Calculated properties

Task: estimate the PBE result for a (110) slab of Ti3MoCo2 (Fmm2) (8.6 Å film).
Answer: electronic density of states near the Fermi level (within about 0.2 eV) 1.286 states/eV per atom

Q: What does PBE give for a neutral H interstitial in ε-Ti2N (P42/mnm) (24-atom cell)?
A: The largest host-atom relaxation distance is 0.022 Å.